Simulation summary

Q: What does LDA give for HfO3 [#63] (+1% (010) biaxial strain) (remark: doubtful)?
A: The hole effective mass (harmonic mean over directions) is 3.016 m0.

Task: estimate the PBEsol result for BaHfSb2O8 [#12] (remark: doubtful).
Answer: hole effective mass (harmonic mean over directions) 3.189 m0